* 3C-carborundum [No. 216], vanadium incorporated on the C sublattice, q = +1, 2 unpaired spins, V relaxed into an interstitial-vacancy-like geometry: PBEsol (partly with r2SCAN force constants) + T-matrix (remark: not checked against measurements; the defect's scattering is probably a little low; a charged defect's resonance can depend on the cell's size; leaves out scattering by the defect's spin or reorientation; sensitive to a small gap between the defect's levels) lowest resonant phonon-scattering frequency, sharp or broad, from the scattering phase shifts 3.1 THz